Simulation summary

HSE06 ΔSCF on r2SCAN+rVV10 geometries gives an O atom (in C5HF6O2; bonded to C; accepting an H bond from O) of reacted hexafluoroacetylacetone (enol) (split into C5HF6O2 (on Hf) and H (on O)) on aminated monoclinic HfO2(001) (bridging NH2: 3.8 nm⁻², bridging OH: 3.8 nm⁻²) (coverage = 0.95/nm2) (remark: its lab check passed, but had no case like this; the surface is metastable, as it has a lower form; other products may be lower) a core-level O 1s binding energy (from the vacuum level of the adsorbate-free surface, calibrated to one measured line) of 536.30 eV and a core-level O 1s binding-energy shift (relative to the substrate's own line) of 1.61 eV. r2SCAN ΔSCF on r2SCAN+rVV10 geometries predicts that a surface O atom (bonded to H and 2 Al, and to Al of the adsorbate; donating 2 H bonds to O; 0.1 Å above the adsorbate-free surface's top heavy atom) beside the adsorbed product of the step O-AlMe(OiPr)* + H2O2 → O-Al(OMe)(OiPr)* + H2O (earlier: AlMe2(OiPr) monomer binds at O-H and loses Me as CH4) on hydroxyl-covered (0001) face of alpha-Al2O3 bearing 15.3 bridged OH groups per square nanometre (coverage = 0.73/nm2) (remark: its lab check passed, but had no case like this; the product may have lower forms) has a core-level O 1s binding energy (from the vacuum level of the adsorbate-free surface, calibrated to one measured line) of 536.21 eV, a core-level O 1s binding-energy shift (relative to the substrate's own line) of 1.97 eV, an initial-state part of the O 1s shift (relative to the substrate's own line) of 1.37 eV and a final-state (screening) part of the O 1s shift (relative to the substrate's own line) of 0.60 eV. r2SCAN ΔSCF on r2SCAN+rVV10 geometries gives an O atom (in O2; bonded to O, and to Si of the surface) of reacted O3 (split into H2NO (with NH2 from the slab, with no bond to the surface) and O2 (on Si)) on α-cristobalite SiO2(101) with 4.9 NH2 per nm² (coverage 0.61 per nm²) (remark: its lab check passed, but had no case like this; one of several forms of this termination; the surface is metastable, as it has a lower form; other products may be lower) a core-level O 1s binding energy (from the vacuum level of the adsorbate-free surface, calibrated to one measured line) of 537.15 eV, a core-level O 1s binding-energy shift (relative to the substrate's own line) of 0.80 eV, an initial-state part of the O 1s shift (relative to the substrate's own line) of 1.41 eV and a final-state (screening) part of the O 1s shift (relative to the substrate's own line) of -0.61 eV.